Simulation summary

ordered Ge0.5Si0.5O2 (100) (space group Cmmm), 6.1 Å film by PBE+D3(BJ) → electron affinity 4.92 eV
ferruccite (NaBF4) (space group Cmcm), (001) surface, 13.8 Å film by DFT-PBE → electron affinity 1.71 eV
CdMg5O6 (100) (space group C2/m), 9.2 Å film by PBE+D3 → electron affinity 3.60 eV
beta-Ge3N4 (0001), 6.2 Å film by PBEsol+D3 → electron affinity 4.91 eV
ordered In0.4Al0.6Sb (11-20) (space group R3m), 6.7 Å film by DFT-PBEsol → electron affinity 4.76 eV
beta-I2Pt (001), 10.0 Å film by HSE06@PBE → electron affinity 5.18 eV
Ga2AsP (space group Cm), (010) surface, 11.7 Å film by PBE+D3(BJ) → electron affinity 3.90 eV
In6TeS5, sheet by RPBE (remark: doubtful) → electron affinity 4.04 eV
ordered Ga0.5Al0.5N, thin film exposing the (11-20) face, about 8 Å thick by PW91 → electron affinity 3.57 eV
In3AsSb2 (space group P3m1), (11-20) surface, 9.0 Å film by DFT-PBEsol → electron affinity 3.96 eV
moganite (O2Si), (001) surface plane, 10.3 Å film by TPSS → electron affinity 4.49 eV [observed: O2Si (amorphous): electron affinity 0.9 eV (298 K)]
Al2AsP (space group Pmc21), (010) surface, 6.8 Å film by DFT-PBE → electron affinity 3.92 eV
F3Y (10-10) (space group P-3m1), 17.0 Å film by DFT-PBEsol → electron affinity 1.77 eV
CuPt-type In0.5Al0.5P (11-20), 8.1 Å film by LAK → electron affinity 3.87 eV
CdMoO6Te (space group P-42_1m), isolated sheet, 2 layers by r²SCAN+D3(BJ) → electron affinity 4.81 eV
zinc-blende Si0.5Ge0.5 (110), 15.9 Å film, hydrogen-capped by DFT (LDA) → electron affinity 3.53 eV
anhydrite (CaSO4) (space group Cmcm), (001) surface, 10.5 Å film by PBEsol0 → electron affinity 0.81 eV
zinc-blende InN (110), 10.7 Å film by WC → electron affinity 4.86 eV [observed: InN (P63mc): electron affinity 5.7 eV]
HfSnO4 (space group Cmmm), (010) surface, 6.9 Å film by DFT-PBE → electron affinity 4.94 eV
ordered InSe0.5S0.5 (space group R3m), isolated sheet, 3 layers by PBE+D3 (remark: doubtful) → electron affinity 5.08 eV
Cd2Te3Zn (11-20) (space group P3m1), 4.6 Å film by rev-vdW-DF2 → electron affinity 3.69 eV
AlAsGaN (11-20) (space group P3m1), 7.2 Å film by DFT-PBE → electron affinity 4.53 eV
ordered Sn0.25Si0.75 (100) (space group Pmn2_1), 4.0 Å film, hydrogen-capped by DFT-r2SCAN → electron affinity 2.96 eV
Ca2F6Pb (10-10) (space group P-3m1), 7.0 Å film by RPBE → electron affinity 1.77 eV